The point defect P<sub>Te</sub> in WMo<sub>3</sub>Se<sub>6</sub>Te<sub>2</sub> (P-6m2) (sublattice concentration 1/6) was studied in HSE06+D3(BJ), where its computed energy gap between occupied and unoccupied states equals 0.000 eV. Within PBEsol, Ge substituting for C (site 1 of 8) in W2MoSi5C8 (R3m) (4.17% Ge) (remark: doubtful: the cells may differ in a second way, such as a distortion that only some of them made, so their differences needn't come from the stated change) is found to have an electronic DOS in a window of about ±0.4 eV centered on the Fermi energy of 0.352 states/eV per atom. Within PBEsol, a (11-20)-oriented surface of SrMgPd<sub>2</sub> (R-3m) (t<sub>film</sub> = 13.5 Å) is found to have a specific surface energy of 1.0 J/m². A (11-20)-oriented surface of PbMn<sub>2</sub>O<sub>6</sub> (P-31m) (t<sub>film</sub> = 4.9 Å) was studied in LDA (remark: not the ground state; doubtful: it includes the strain energy of another functional's geometry), where its specific surface energy equals 0.9 J/m².